{"formula": "Ti5Co2Pd13", "sg": "P4/m", "xc": "r2SCAN meta-GGA", "maximum local magnetic moment [Bohr magnetons]": 1.56, "saturation magnetic polarisation J_s [T]": 0.04, "absolute value of the spin polarization at E_F [%]": 81, "energy of the lowest non-ferromagnetic order relative to the ferromagnetic state [meV per magnetic atom]": 34}
{"formula": "Ca2SnPF3", "sg": "P1", "xc": "r2SCAN meta-GGA", "E_form [eV per atom]": -2.5}
{"formula": "Mn3CoAl10", "sg": "P6_3/mmc, hexagonal", "xc": "r2SCAN meta-GGA", "spin-spiral energy gain over the lowest collinear state [meV per magnetic atom]": 0.0, "turn angle per unit length of the magnetic spiral [° per nm]": 0, "canting angle from collinear alignment of the spin spiral's closest spins that rotate relative to each other [degrees]": 0.00}
{"formula": "YTaF8", "sg": "P2_1, monoclinic", "xc": "r2SCAN+rVV10", "calculated lowest direct bandgap [eV]": 6.51}
{"formula": "alpha-PbO2-type zinc difluoride", "measured": "ZnF2 (rutile, P42/mnm): density = 4.95 g/cm³ (296 K, X-ray density)", "xc": "r2SCAN+U", "crystal density [g/cm3]": 5.05}
{"formula": "CrV2O5", "sg": "Cc", "xc": "HSE06 hybrid DFT", "cell volume per atom [Å³/atom]": 10}
{"formula": "ZrO2 (zirconium oxide)", "sg": "C2/m, monoclinic", "case": "(100) slab", "measured": "ZrO2 (amorphous): mean surface energy = 0.7 J/m² (surface enthalpy, derived from calorimetric data)", "xc": "r2SCAN meta-GGA", "specific surface energy [J/m²]": 0.7}
{"formula": "Hf4Ni5Sn4", "sg": "P-43m, cubic", "xc": "r2SCAN meta-GGA", "modulus of rigidity (G) [GPa]": 75, "E [GPa]": 193}
{"formula": "CaSi2B2O8", "sg": "P-1, triclinic", "xc": "diffusion Monte Carlo on cohesion (with LDA's fixed nodes, against r2SCAN)", "diffusion Monte Carlo correction to the cohesive energy [eV per atom]": -0.01}
{"formula": "NiMo2O7", "sg": "Pc", "xc": "r2SCAN+U+rVV10", "maximum local magnetic moment [Bohr magnetons]": 1.69, "saturation magnetic polarisation J_s [T]": 0.00, "energy of the lowest non-ferromagnetic order relative to the ferromagnetic state [meV per magnetic atom]": -1}
{"formula": "LiScCoSb", "sg": "F-43m", "xc": "r2SCAN meta-GGA", "magnetic moment [μB per atom]": 0.0}
{"formula": "Ba2RuTaO6", "sg": "Fm-3m, cubic", "xc": "HSE06 hybrid DFT", "calculated bandgap [eV]": 0.4}